Computed values

DFT (r2SCAN) predicts that Ru in place of Si at the WSi2(110) (tetragonal) / TiN(111) (Ti-terminated) coincidence interface (substituting on the most open Si site, one solute atom per 0.71 nm², matched at 4:9 surface cells, rotated by 0.2°, TiN strained by 1.2% and 0.4%) (remark: not checked against measurements; an idealized interface, with no sites tried inside the TiN) has a solute segregation energy, referenced to a substitutional site in bulk WSi2 (negative values favour segregation) of -2.50 eV.

DFT (r2SCAN) predicts that Sc impurity at the Σ5 (210)[001] symmetric tilt grain boundary in face-centered cubic Ir (substituting for Ir 2.8 Å from the boundary plane, one solute atom per 0.83 nm²) (remark: this method missed its lab check) has an impurity segregation energy with respect to the substitutional position in bulk Ir (negative = attractive) of -0.22 eV.

r2SCAN+rVV10 gives an O atom (bonded to H and Si, and to Cu of the surface) of intact adsorbed SiMe3(OH) on bare Cu(111) (coverage 1.14 per nm²) an internuclear distance of the oxygen-hydrogen bond of 0.97 Å, an internuclear distance of the oxygen-silicon bond of 1.69 Å, an O–Cu(surf) bond length of 2.16 Å and a height z (z = 0 at the top heavy atom of the adsorbate-free surface) of 2.3 Å.

DFT (r2SCAN) predicts that interstitial B at the coincidence interface of Al-terminated θ-CuAl2(001) with N-terminated WC-type TaN(0001) (one solute atom per 1.08 nm², matched at 3:15 surface cells, rotated by 15°, TaN strained by 0.1% and -3.7%) (remark: this method missed its lab check; an idealized interface, with no sites tried inside the TaN; may depend strongly on the coverage; the conductor would break within itself first; the fracture surfaces are metastable) has an effect of solute on work of separation, per solute atom, Rice-Wang (positive = cohesion-enhancing, negative = embrittling), CuAl2-side fracture surface carrying the solute of -0.30 eV and an areal change in work of separation caused by the solute (negative if embrittling), solute on the CuAl2 fracture surface of -0.04 J m-2.

PBEsol on HSE06 geometries predicts that substitutional Au on the Al site in AlN (charge 0, spin 1, about C1 symmetry, nucleus: Al with 4 N at 1.88 to 1.90 Å, 3.12 Å from the atom with the most spin) (remark: the isotropic part lacks core polarization) has a ²⁷Al Fermi contact coupling A_iso of -5.32 MHz and a b(²⁷Al) = (A_∥ − A_iso)/2 of 0.28 MHz.

r2SCAN+rVV10 gives GaEt3 adsorbed on α-cristobalite SiO2(101) with 4.9 F per nm² (coverage 0.61 per nm², intact) a slab deformation energy of 0.01 eV, a deformation energy of the adsorbate of 0.03 eV, an interaction energy of the strained adsorbate and surface in the distortion/interaction analysis of -0.65 eV and a nonlocal dispersion contribution to the adsorption energy of -0.38 eV.

LAK with a full core hole on r2SCAN geometries predicts that an O atom (neighbours Ga at 1.82 Å (which has 4 O), Ga at 2.06 Å (5 O), Zn at 2.06 Å (4 O), In at 2.25 Å (6 O)) in a-In–Ga–Zn–O with cation ratio In:Ga:Zn = 2:2:1 (defect-free, quenched sample 7, 1 eV broadening, energy scale calibrated to ZnO's measured peak) (remark: such values missed their lab check; a learned potential made the glass) has an O K-edge absorption onset at a cross section of 0.25 Mb of 532.08 eV, a center of mass of the O K-edge XAS spectrum between 528 and 548 eV of 538.94 eV, a 1st peak energy in O K-XANES (of 4 peaks) of 534.7 eV, a photon energy of O K-edge absorption peak 2 of 4 of 538.9 eV, an O K-edge photoabsorption peak location (no. 3 of 4) of 541.6 eV and a 4th peak energy in O K-XANES (of 4 peaks) of 545.7 eV.

DFT (r2SCAN) predicts that a free-standing 0.63 nm thick (10-11) film of Re (space group P63/mmc) (6 atomic layers, both faces Re-terminated and cut 0.35 Å above the next layer, 300 K, current along [11-2-3]) (remark: not checked against measurements) has a width-normalized ballistic conductance at ΔE_F = -0.2 eV of 7.86 G₀/nm, a width-normalized ballistic conductance at ΔE_F = -0.1 eV of 6.89 G₀/nm, a width-normalized ballistic conductance at ΔE_F = +0.1 eV of 6.65 G₀/nm and a width-normalized ballistic conductance at ΔE_F = +0.2 eV of 7.91 G₀/nm.

HSE06 on r2SCAN+rVV10 geometries predicts that an SnS-type monolayer of SnGeS2 (Ge and S above, Sn and S below) (in a form with no polar shift, on the polar form's lattice) (remark: not checked against measurements) has a ΔE vs. the polar structure of 475.30 meV per 4-atom cell.

DD-r2SCAN gives F on O's site next to interstitial H in wurtzite ZnO (space group P63mc) (net spin 1 μB at charge +1 and 0 μB at charge 0) (remark: one charge is never the lowest (negative U); the pair isn't bound at some charges; one vibration describes it poorly; such values missed their lab check) a Huang–Rhys factor S for relaxation in charge state +1 from the geometry of charge state 0 of 48, a ħΩ (charge +1, +1/0 configuration coordinate) of 25 meV, a Huang–Rhys factor S for relaxation in charge state 0 from the geometry of charge state +1 of 63 and a ħΩ (charge 0, +1/0 configuration coordinate) of 20 meV.

DFT (r2SCAN) predicts that an In atom (bonded to 6 O; 2.68 Å from the defect) at interstitial H (charge -1; as a hydroxyl; nearest metals In at 2.5 Å, In at 2.7 Å, In at 2.7 Å, In at 2.7 Å and In at 2.8 Å) in amorphous oxide of In and Ga in the atomic ratio 2:1 (remark: not checked against measurements; a learned potential made the glass; metals trap two of the electrons, and in HSE06 such forms are almost never as stable as charge +1; includes a lasting rearrangement of the glass; without the cell's charged background, about 0.2 eV higher per unit of positive charge; with the core hole its sign may differ) has an initial-state In 1s core-level shift (CLS) from the mean In binding energy in the defect-free film of 0.32 eV and a ΔE_B(In 1s, initial state) with respect to the same site in the defect-free cell of 0.25 eV.

r2SCAN-D4//ωB97X-D3(BJ) predicts that the homogeneous gas reaction IrCl(CO)3 + SiH3 → Ir(CO)3 + SiH3Cl (abstraction route) (remark: the same calculation in ωB97M-V missed its lab check on transition metals' reaction enthalpies; strong spin-orbit coupling is left out) has an enthalpy of reaction at 298 K of -66.3 kJ/mol.

r2SCAN+rVV10//rev-vdW-DF2 predicts that the reaction Co(tmeda)Cl2* → Co(CH3N(CH2)CH2CH2N(CH3)CH3)Cl2* + H* on Si-terminated CoSi2(111) precovered with 6.1 Co per nm² (1.49 nm² cell, tmeda: tetramethylethylenediamine) (remark: the same calculation in rev-vdW-DF2 missed its lab check on clean surfaces' barriers; the barrier may be too high, as the path starts above the reactants' lowest state; may include the slab's own magnetism) has a TS energy vs. gas-phase reactant of -1.28 eV.

HSE06 ΔSCF on r2SCAN+rVV10 geometries predicts that a C atom (in C3H8HfN; bonded to 3 H and N) of the adsorbed product of the step O-H* + (O)2Hf(NEtMe)2* → (O)3Hf(NEtMe)* + HNEtMe (earlier: Hf(NEtMe)4 binds at O-H and loses NEtMe as HNEtMe, then the grafted group loses NEtMe as HNEtMe to another O-H) on hydroxylated (-111) face of monoclinic-phase HfO2 bearing 2.3 terminal and 2.3 bridging OH groups per square nanometer (coverage 0.76 per nm²) (remark: not checked against measurements; the product may have lower forms) has a core-level C 1s binding-energy shift relative to C bonded to 3 H and N in gaseous Hf(NEtMe)4, a mean over 4 such atoms of 0.02 eV.

harmonic transition-state theory on RPBE//rev-vdW-DF2 predicts that MoH2Cp2* → MoH2(Cp)* + (Cp)* on Mo(321) precovered with 10.8 H per nm² (1.67 nm² cell) (remark: may be too fast, as any rise to the separated fragments isn't counted) has a log10 of the reactive sticking probability at 300 °C, assuming no blocking by the layer of -1.9.

ωB97M-V//ωB97X-D3(BJ) predicts that the gas-phase dissociation MoO2H(iPr-amd)⁻ → MoO2H⁻ + iPr-amd (iPr-amd: N,N'-diisopropylacetamidinato) (remark: not checked against measurements) has a fragmentation energy at 0 K of 3.36 eV.

RPBE//rev-vdW-DF2 predicts that SiH(CH3)3* → Si(CH3)3* + H* on Ru(0001) with 1.3 hfac ligands per nm² preadsorbed (1.59 nm² cell, hfac: hexafluoroacetylacetonate) (remark: no saddle was found on the path; the clean surface's value is doubtful; the clean surface's cell may differ in width; the top lies below the separated reactants or products) has a change in peak energy of the proposed reaction pathway from the clean surface, both referenced to the gas phase of -0.27 eV.

ωB97M-V/SMD//B3LYP-D4 predicts that the second transition state in the aqueous cleavage of the Si-H bond of SiH2(NH2)-H (a cluster model of hydrogen-rich nitride or polysilazane) by water (3 further explicit waters, in pure water, associative path; at this point: Si-H breaks and 2 H transfers) has a Si–H(leaving group) Wiberg bond index of 0.25, an IAO partial charge of the central Si of 1.23 e and a q_IAO(leaving H) of -0.22 e.

LAK on r2SCAN geometries predicts that an O atom (bonded to 1 In and 3 Zn; 3.62 Å from the defect) at an O vacancy with one H 2.7 Å away (charge -1; as H on metal; the missing O was bonded to 4 Zn; the metals nearest to the vacant site are Zn at 1.6 Å, Zn at 1.7 Å, Zn at 1.7 Å, Zn at 2.8 Å and Zn at 3.1 Å) in amorphous oxide of In and Zn in the atomic ratio 1:5 (remark: such values missed their lab check; a learned potential made the glass; metals trap two of the electrons, and in HSE06 such forms are almost never as stable as charge +1) has a nuclear quadrupole coupling constant C_Q of ¹⁷O of -2.41 MHz.

ωB97X-D3(BJ) gives the transition state of the gas-phase ligand metathesis of SiH2F2 with BH3 yielding SiH3F and BH2F (singlet path) an imaginary frequency magnitude of 199 cm^-1, a silicon–boron interatomic distance for the additional bond joining the reactants of 2.36 Å, a Si-B Mayer bond order (extra bond between the reactants) of 0.20 and a total Hirshfeld charge of the reactant 1 fragment of 0.09 e.

G0W0@ωB97X-D3(BJ)//ωB97X-D3(BJ) gives gaseous IrCp(thf) (name: (cyclopentadienyl)(tetrahydrofuran)iridium) (remark: not checked against measurements; a ground state's spin is unsure) an electron binding energy of occupied level 13, numbered downward from the highest with degenerate levels taken together of 12.8 eV, an electron binding energy of occupied level 14, numbered downward from the highest with degenerate levels taken together of 13.0 eV, an electron binding energy of occupied level 15, numbered downward from the highest with degenerate levels taken together of 13.2 eV, an electron binding energy of occupied level 16, numbered downward from the highest with degenerate levels taken together of 13.3 eV, an electron binding energy of occupied level 17, numbered downward from the highest with degenerate levels taken together of 13.9 eV and an electron binding energy of occupied level 18, numbered downward from the highest with degenerate levels taken together of 14.9 eV.

hybrid DFT (HSE06) predicts that C_i near the a-Al2O3/a-InGaZn4O7 interface (1.8 Å into the amorphous InGaZn4O7 from interface 1, bonded to 3 O at charge +4, bonded to 1 O + 2 Zn at charge 0) (remark: one site in one model; its depth differs with its charge; this method missed its lab check) has an isotropic C-13 hyperfine coupling of the atom with the most spin at charge state +3 of 305.9 MHz.

r2SCAN+rVV10 gives a parallel bilayer of GaSe midway between AbbA BccB and AbbA CaaC stacking (under a vertical pressure of 8 GPa, sites lettered from the bottom, anions in capitals) (remark: not checked against measurements) an energy/enthalpy difference from AbbA BccB stacking of 79.51 meV per unit cell and an interlayer distance between facing atomic planes of 2.737 Å.

DD-PBE0 on HSE06 geometries predicts that substitutional Hg on the Si site in 4H-SiC (4H polytype, charge +1, spin 3/2, on the hexagonal site of Si, about C3v symmetry) has a total spin population on the C atoms of 2.51 electrons, a total spin population on the Hg atoms of 0.30 electrons and a total spin population on the Si atoms of 0.19 electrons.

DFT (r2SCAN) predicts that an O vacancy near the interface of Hf0.5Zr0.5O2/SiO2 on Si(001) (0.6 Å into the amorphous SiO2 from interface 2, the first interface of SiO2 with Hf0.5Zr0.5O2, at a site bonded to 2 Si) (remark: one site in one model; shallow levels aren't counted) has an equilibrium charge state for any Fermi level position in the Si gap of 0.00 e.

r2SCAN ΔSCF predicts that the nearest metal to an H on metal at interstitial H (charge -1) in amorphous oxide of In and Zn in the atomic ratio 5:1 (remark: not checked against measurements; a learned potential made the glass; some sites aren't minima in HSE06; some sites include a lasting rearrangement of the glass; most sites probably have a lower form) has a site-to-site variation (1σ) in the In 3d core-level shift across the 25 sites where the atom in question is In of 0.28 eV.

r2SCAN on HSE06 geometries gives O on As's site next to S on As's site in zinc-blende GaAs (space group F-43m) (charge +1, spin 1/2, about Cs symmetry, nucleus: As with 4 Ga at 2.43 to 2.46 Å, 6.19 Å from the atom with the most spin) (remark: this charge is never the stable one) an eQV_zz/h at the ⁷⁵As nucleus of 19.8 MHz and a N↑ − N↓ in the atom's Voronoi cell of 0.013 electrons.

binary-encounter-Bethe (BEB) theory on G0W0 levels//ωB97X-D3(BJ) predicts that gaseous GaO (name: gallium monoxide) (remark: not checked against measurements) has a σ_ion (total, electron impact, 12 eV) of 0.275 Å², a σ_ion (total, electron impact, 15 eV) of 1.01 Å², a σ_ion (total, electron impact, 20 eV) of 2.10 Å², a σ_ion (total, electron impact, 30 eV) of 3.44 Å², a σ_ion (total, electron impact, 50 eV) of 4.68 Å² and a σ_ion (total, electron impact, 70 eV) of 5.04 Å².

HISS gives an N vacancy with added H near the interface of h-BN on monolayer WSe2 (1.9 Å into the h-BN from interface 1) (remark: one site in one model; includes a wider rearrangement of the stack; its depth differs with its charge; not checked against measurements) a binding energy E_b referenced to an isolated H atom, positive for a bound state, with the defect charge unchanged at +1 of 1.67 eV, a binding energy E_b referenced to an isolated H atom, positive for a bound state, with the defect charge unchanged at 0 of 4.07 eV, a H binding energy vs. the free atom, positive when bound, E_F at the 1L-WSe2 VBM of 2.16 eV, an energy to remove the bound H as a free atom, with E_F at mid-gap in monolayer WSe2 of 3.06 eV and a ΔE_b (positive if bound) vs. a free H atom, E_F = E_c of monolayer WSe2 of 3.97 eV.

PW6B95-D3(BJ)//ωB97X-D3(BJ) predicts that the bimolecular gas-phase abstraction step F + Ga(C2H5)3 → Ga(CH3CH)(C2H5)2 + HF (remark: the same calculation in ωB97M-V missed its lab check on activation energies; the saddle lies below the separated products) has an enthalpy barrier at 298 K with respect to the free reactants on the doublet potential energy surface of -187.4 kJ/mol.

DFT (r2SCAN) predicts that the 18 Zn atoms in a-In–Ga–Zn–O with cation ratio In:Ga:Zn = 1:2:1 (defect-free, quenched sample 5) (remark: not checked against measurements; a learned potential made the glass) has an average initial-state Zn 1s binding energy shift of the 13 atoms coordinated by 4 O, relative to the average over all Zn atoms of 0.16 eV and an average initial-state Zn 1s binding energy shift of the 5 atoms coordinated by 5 O, relative to the average over all Zn atoms of -0.40 eV.

LAK on r2SCAN geometries predicts that an O atom (bonded to 1 In and 2 Ga at 1.82 to 2.39 Å) in amorphous oxide of In and Ga in the atomic ratio 1:5 (defect-free, quenched sample 5) (remark: such values missed their lab check; a learned potential made the glass) has a nuclear quadrupole coupling constant C_Q of ¹⁷O of 4.80 MHz.